DFT results

Rh(111) (clean), band of the antisymmetric C-H stretch of CH2 bonded to C and Rh (one mode per cell) at the reacting site after the step ZnEt2 → ZnEt* + Et*, 1.0 nm² cell by r²SCAN+rVV10 (remark: such values missed their lab check in r2SCAN+rVV10; the product may have lower forms) → harmonic vibrational frequency 3044 cm-1, Morse estimate of the anharmonic vibrational wave number 2909 cm-1, ω_harm (D in place of H) 2256 cm-1
N-covered Ru(10-10) at a coverage of 8.7 N atoms/nm², starting from the clean surface, reaction N(g) → N(surface), 0.92 nm² cell by r²SCAN+rVV10 (remark: this method missed its lab check; r2SCAN+rVV10's magnetism here may be an artefact) → mean energy change of the reaction on going from zero to this coverage -5.49 eV
α-cristobalite SiO2(101) terminated by 4.9 non-geminal single silanol groups per nm², reaction Ni(CO)4 → Ni(CO)3* + CO (neutral ligand's displacement), 1.63 nm² cell by transition-state theory on rev-vdW-DF2//r²SCAN+rVV10 (remark: not checked against measurements) → log10(k/s⁻¹) from the adsorbed state at 300 °C 3.8, log10(k/s⁻¹) from the adsorbed state at 400 °C 5.3
MgO (Fm-3m), Au on Mg's site, charge +2, spin 1/2, about D4h symmetry by r²SCAN on HSE06 geometries → net spin magnetization summed over all Au sites 0.38 electrons, net spin magnetization summed over all Mg sites 0.01 electrons, net spin magnetization summed over all O sites 0.61 electrons
GaN(000-1):H, reaction SiH2(g) + H* → SiH3* (insertion in a surface bond) at a surface N atom, H on three top atoms in four, 1.05 nm² cell by rev-vdW-DF2//r²SCAN+rVV10 (remark: not checked against measurements; a structure isn't fully relaxed) → TS energy vs. separated reactants 0.21 eV
zinc blende InAs (#216), Sn incorporated on the As sublattice (Sn_As), charge +1, 2 unpaired electrons, no free-carrier scattering, 1e20 defects/cm³ by PBEsol (partly with r²SCAN force constants) + T-matrix and Boltzmann transport (remark: the same calculation in r2SCAN missed its lab check on dopants that give free carriers; the defect's scattering is probably a little low; leaves out scattering by the defect's spin or reorientation; rough, as its electronic state depends on the k-points; the host's gap nearly or wholly closes in this functional) → suppression of the phonon thermal conductivity at 300 K 46 %, additional thermal resistivity at 300 K 42 m K/kW
formation of the neutral complex [Pb(HPO4)(H2O)4] from [Pb(H2O)6]²⁺ and HPO4²⁻ with release of 2 H2O in aqueous solution, ligand, in any protonation state: phosphate by LC-ωPBE-D3(BJ)/SMD//B3LYP-D4 with no outer waters (remark: the same calculation in ωB97M-V/SMD missed its lab check; the method's mean absolute error on like measurements is 10.4 log units) → log K for binding at 25 °C 13.9
wurtzite BeO (P63mc), N on O's site, charge -1 by HSE06 (partly with r²SCAN force constants) + T-matrix (remark: not checked against measurements; the defect's scattering is probably a little low; a charged defect's resonance can depend on the cell's size; the change in the bonds probably reaches beyond the atoms calculated) → lowest phonon resonance frequency (sharp or broad resonance) in the scattering phase shifts 18 THz
clean Cu2O(111) slab, Si atom (in H8NSi3; bonded to 3 H and N) of reacted trisilylamine (split into H8NSi3 (on Cu and O) and H (on Cu)), coverage 0.81 per nm² by HSE06 ΔSCF on r²SCAN+rVV10 geometries (remark: not checked against measurements; another termination may be more stable; the surface is metastable, as it has a lower form; other products may be lower) → chemical shift of the silicon 2p3/2 binding energy relative to silicon bound to 3 H and N in SiH3(NSi2H6) vapour -0.59 eV
AlN(10-10), with one NH2 on each top Al and one H on each top N, Zn atom (in C2H5Zn; bonded to C, and to 2 N of the surface) of the adsorbed product of the step N-H* + ZnEt2 → N-ZnEt* + C2H6, coverage 1.08 per nm² by r²SCAN ΔSCF on r²SCAN+rVV10 geometries (remark: not checked against measurements; the product may have lower forms) → chemical shift of the Zn 2p3/2 binding energy relative to Zn bonded to 2 C in gaseous ZnEt2 -2.32 eV, initial-state part of the Zn 2p3/2 shift (relative to Zn bonded to 2 C in gaseous ZnEt2) -0.97 eV, final-state (screening) part of the Zn 2p3/2 shift (relative to Zn bonded to 2 C in gaseous ZnEt2) -1.35 eV
HfO2 (Pca21), Ti on Hf's site next to a vacancy of O, charge -2, spin 1, on the O site with 4 Hf at a mean 2.18 Å, about C1 symmetry, nucleus: Ti with 6 O at 2.19 to 2.36 Å, part of the defect and with the most spin by PBEsol on HSE06 geometries (remark: transition-metal guests' couplings missed their lab check; the electron may be partly the host's own; the orbital term is left out, and may be large) → ⁴⁷Ti anisotropic hyperfine coupling b (A∥ = a + 2b) -2.87 MHz
reaction Ir(EtCp)(CO)2* → Ir(cyclo[C(CHCH3)CHCHCHCH])(CO)2* + H* on Ir(111) precovered with 5.6 NH per nm², 1.61 nm² cell by rev-vdW-DF2 (remark: this method missed its lab check on clean surfaces' barriers; the layer has a lower arrangement that the search missed; the layer rearranges into a higher form than its reference, and a lower one may exist; the search may have missed a lower arrangement of the layer) → TS energy vs. gas-phase reactant -1.91 eV, ΔEa,app (covered − clean), with gas-phase reference states 1.15 eV